DFT results

In substituting for Si near the a-SiO$_{2}$/a-InGaZnO$_{4}$ interface, interface 2, depth 5.8 Å into a-SiO$_{2}$, 4 oxygen neighbors | r2SCAN (remark: one site in one model; a metastable level in HSE06; involves a charge at which the stack's own anions bond to each other; not converged with the cell's size; the same calculation in HSE06 missed its lab check) | defect level (+1/0) above E$_{V}$ of a-InGaZnO$_{4}$: 1.02 eV